{"compound": "hexagonal GaN", "system": "Cr_Ga, charge -1, spin 2, about C3v symmetry, nucleus: Ga with 4 N at 1.89 to 1.96 Å, 3.2 Å from the atom with the most spin, mean of 6 alike", "method": "DD-PBE0 on HSE06 geometries", "CQ(⁶⁹Ga) [MHz]": -14.1, "net spin within the atom's Voronoi cell [electrons]": 0.017}
{"compound": "amorphous gallium-zinc oxide (1:1 Ga:Zn)", "system": "Ga atom (bonded to 5 O; 3.63 Å from the defect) at interstitial H (charge -1; as H on metal; nearest metals Zn at 1.6 Å, Zn at 2.0 Å, Zn at 3.2 Å, Ga at 3.2 Å and Zn at 3.5 Å)", "method": "r2SCAN meta-GGA", "remark": "such values missed their lab check; a learned potential made the glass; usually not the lowest form at this charge; the sign means little, as η is near 1", "C_Q(⁷¹Ga) [MHz]": -16.4, "quadrupolar asymmetry": 0.96}
{"compound": "4H-SiC", "space_group": "P6₃mc", "system": "(Ge_Si–V_C) defect complex, on the hexagonal site of Si and the quasi-cubic site of C, net spin 1 μB at charge +1 and 0 μB at charge 0", "method": "DD-r2SCAN", "generalised configuration coordinate offset ΔQ between the +1 and 0 charge states [amu^½ Å]": 2.01, "maximum atomic displacement between charge states +1 and 0 [angstrom]": 0.16}
{"compound": "interstitial Ag in amorphous Si₄O₅N₂", "system": "mean over cells' lowest sites", "method": "r2SCAN+rVV10 on r2SCAN geometries", "remark": "not checked against measurements; a learned potential made the glass; charge or spin leaves the guest in some cells", "(0/+) level relative to the valence band maximum [eV]": 2.25, "(-/0) level relative to the valence band maximum [eV]": 2.83}
{"compound": "reaction Ru(chd)(CO)3* → Ru(chd)(CO)2* + CO* on Ru(10-15)", "system": "chd: 1,3-cyclohexadiene", "method": "harmonic transition-state theory on optB88-vdW//rev-vdW-DF2", "remark": "the same calculation in rev-vdW-DF2 missed its lab check on barriers; the barrier may be far too high, as the path may not begin at the reactant's lowest pose; it probably has a faster way to split", "200 °C forward rate constant, log10(k/s⁻¹)": 5.6, "300 °C forward rate constant, log10(k/s⁻¹)": 6.7, "400 °C forward rate constant, log10(k/s⁻¹)": 7.4}
{"compound": "CH₃OH* dissociation to CH₂OH* + H* on Cl/Mo(321) with 7.2 Cl atoms/nm²", "system": "1.11 nm² cell", "method": "harmonic transition-state theory on r2SCAN+rVV10//rev-vdW-DF2", "remark": "the same calculation in rev-vdW-DF2 missed its lab check on clean surfaces' barriers", "200 °C forward rate constant, log10(k/s⁻¹)": -0.4, "300 °C forward rate constant, log10(k/s⁻¹)": 1.9, "400 °C forward rate constant, log10(k/s⁻¹)": 3.6, "log10 of the reverse rate coefficient in s⁻¹ per surface site at 300 °C, for unit coverages of the reacting species": 1.2, "log10 of the reactive sticking probability at 300 °C, assuming no blocking by the layer": -5.4}
{"compound": "β-Si₃N₄(0001) surface with 6.0 NH₂ and 6.0 NH groups per nm²", "system": "C atom (in a molecule with no bond to the surface; bonded to 3 H and N; one of 8 alike) of intact adsorbed Ti(NMe2)4, coverage 0.67 per nm²", "method": "HSE06 ΔSCF on r2SCAN+rVV10 geometries", "remark": "its lab check passed, but had no case like this", "C 1s BE (vs. E_vac of the adsorbate-free surface, one-point calibration to experiment) [eV]": 289.94}
{"compound": "Si-N bond breaking by OH⁻(aq) in SiCN modeled as a SiF₃-N(CH₃)₂ cluster", "system": "3 further explicit waters, etchant at 1 mol/L, associative path", "method": "PBE0-D3(BJ)/SMD//B3LYP-D4", "remark": "this method missed its lab check; no saddle was found, so a constrained structure stands in for it", "free energy of the Si–N bond-breaking transition state TS4 relative to the isolated reactants at 25 °C [kJ/mol]": -54.1}
{"compound": "HfZrO₄", "space_group": "Pc", "system": "(W_Hf–V_O) defect complex, polar orthorhombic phase, Hf and Zr in alternate (001) planes, charge 0, spin 1, on the O site with 2 Hf and 2 Zr at a mean 2.19 Å, about C1 symmetry, nucleus: Zr with 6 O at 2.07 to 2.21 Å, 3.33 Å from the atom with the most spin", "method": "DD-PBE0 on HSE06 geometries", "remark": "not checked against measurements", "⁹¹Zr quadrupole coupling constant CQ [MHz]": -44.3}
{"compound": "Si₀.₅Ge₀.₅(100) decorated with OH on each dimer's Si atom and H on its Ge atom, zigzag along the row", "system": "band of the antisymmetric Si-C stretch of CH3 bonded to Si (mixed with the rock of CH3 bonded to Si; 2 modes per cell) at the reacting site after the step O-H* + SiMe3(NMe2) → O-SiMe3* + HNMe2, 1.2 nm² cell", "method": "r2SCAN+rVV10", "remark": "one random arrangement of the alloy; the product may have lower forms", "lower end of the band's harmonic frequency range [1/cm]": 701, "harmonic vibrational frequency of the band's highest mode [1/cm]": 707}
{"compound": "amorphous Al2O3 with 7.2 OH per nm²", "system": "surface O atom (bonded to H and 2 Al, and to W of the adsorbate; donating an H bond to O; 1.3 Å below the adsorbate-free surface's top heavy atom) beside intact adsorbed W(NtBu)2(NMe2)2, coverage 0.45 per nm²", "method": "r2SCAN ΔSCF on r2SCAN+rVV10 geometries", "remark": "its lab check passed, but had no case like this; one small patch, and a learned potential made the glass; the surface is metastable, as it has a lower form; at best metastable, as a reacted form is lower", "O 1s BE (vs. E_vac of the adsorbate-free surface, one-point calibration to experiment) [eV]": 537.17, "O 1s binding energy shift relative to the substrate peak [eV]": 1.14, "ΔBE_initial(O 1s) vs. substrate peak [eV]": 1.13, "final-state term of ΔEB(O 1s) relative to the substrate peak [eV]": 0.01}
{"compound": "Mo substituting for Ni at the Σ9 (221)[1-10] symmetric tilt grain boundary in CsCl-type NiAl", "system": "one solute atom per 0.74 nm²", "method": "RPBE", "remark": "not checked against measurements", "E_seg at the most stable segregation site, relative to a substitutional site in bulk NiAl (negative if bound) [eV]": -0.40}